Compound, Space group, Case, Method, Remark, Result
4H-silicon carbide, -, "Mg-on-Si substitution (Mg_Si), 4H polytype, charge 0, spin 1, on the quasi-cubic site of Si, about Cs symmetry, nucleus: C with 4 Si at 1.88 to 1.90 Å, 2.89 Å from the atom with the most spin, mean of 2 alike", r2SCAN on HSE06 geometries, in a test radical the isotropic part was over 25% off the all-electron value, isotropic ¹³C hyperfine coupling constant 8.44 MHz; dipolar ¹³C hyperfine coupling constant T (A∥ = a_iso + 2T) 3.38 MHz
Li4La3Ge4, Immm, "r2SCAN structure, axes a < b < c", PBEsol, -, "specific Sharvin conductance, (111) plane 0.243 ×10¹⁵ S/m²"
neutral S atom interacting with a neutral Fe atom in vacuum, -, "lowest electronic state found, relative to the separate atoms", scalar-relativistic PBE0, not checked against measurements, interaction potential at an internuclear distance of 0.2 Å 7953.0 eV; interaction potential at an internuclear distance of 0.25 Å 5035.6 eV; interaction potential at an internuclear distance of 0.3 Å 3290.3 eV; interaction potential at an internuclear distance of 0.35 Å 2234.8 eV; interaction potential at an internuclear distance of 0.4 Å 1560.1 eV; interaction potential at an internuclear distance of 0.45 Å 1116.8 eV
Zr–N bond cleavage in Zr(OH)3-NHZr(OH)3 (a cluster model of an oxidized zirconium nitride surface) by HF in aqueous solution, -, "3 further explicit waters, etchant at 1 mol/L, a path on which the metal first binds the new group", PBE0-D3(BJ)/SMD//B3LYP-D4, "this method missed its lab check; no saddle was found, so a constrained structure stands in for it; includes the metal's uptake of water; the metal may hold too few waters; forms with a further bridge, which can be much lower, were left out", "relative free energy of TS2 at 25 °C (Zr-N cleavage, separated reactants taken as zero) -107.1 kJ/mol"
"ZrO2 in the antipolar orthorhombic phase, space group Pbca (No. 61)", -, "clamped to the polar phase's (001) plane at +2% biaxial strain, in its own lowest orientation", r2SCAN+rVV10, not checked against measurements, energy above the polar Pca2_1 film -19.5 meV per formula unit
Ge(110) surface with all other surface sites capped by H, -, "reaction PH2C(CH3)3(g) → PH2* + C(CH3)3* (dissociative adsorption) at two bonded surface atoms (bare Ge and bare Ge), 1.36 nm² cell", rev-vdW-DF2//r2SCAN+rVV10, not checked against measurements, E_ads before reaction (negative = bound) -1.12 eV; reaction energy from separated reactants to product -1.04 eV
Rh(CH2CHCH2)* → Rh* + CH2CHCH2* on the Al/Rh-terminated (110) surface of RhAl, -, -, optB88-vdW//rev-vdW-DF2, the same calculation in rev-vdW-DF2 missed its lab check; DFT didn't follow the whole path, activation energy from the adsorbed reactant 1.02 eV
Sc-substituted wurtzite GaN (50% of all cation sites) with neighboring c-plane cation layers filled one by one, -, "stress-free, Ga24Sc24N48 cell", HSE06, not checked against measurements, static dielectric tensor component ε_11 = ε_22 at constant strain (3 ∥ c) 10.98; static relative permittivity ε_r along c at constant strain 12.01
Y-substituted wurtzite Al0.75Sc0.25N (16.7% cation-site substitution), -, "stress-free, one quasi-random Al28Sc12Y8N48 cell, lowest unconstrained path found for polarization reversal in 48 formula units", r2SCAN+rVV10, not checked against measurements, polarization reversal barrier 46.4 meV per formula unit
the gas-phase dissociation RuO2(OH) → RuO2 + OH, -, -, PBE0-D3(BJ)//ωB97X-D3(BJ), not checked against measurements, "bond strength (BDE, 0 K) 3.25 eV"
clean Ru(0001) surface, -, "Hf atom (bonded to 4 N, and to 2 Ru of the surface) of intact adsorbed Hf(NEtMe)4, coverage 0.63 per nm²", r2SCAN on r2SCAN+rVV10 geometries, -, "Bader effective charge of hafnium in the ground state 2.20 e; Bader charge on Hf in the core-hole state, including the charge of the hole 1.99 e; number of electrons gained by the adsorbate on core-hole formation from Bader analysis, which overestimates the charge transfer 0.97"
the gas-phase reaction SiH3N(C(CH3)(NCH(CH3)2))(CH(CH3)2) → CH3CH(CH3)NC(CH3)NC(CH3)CH3 + SiH4, -, -, r2SCAN-D4//PBE0-D3(BJ), the same calculation in ωB97M-V missed its lab check on main-group barriers, enthalpy barrier at 298 K for one step 202.7 kJ/mol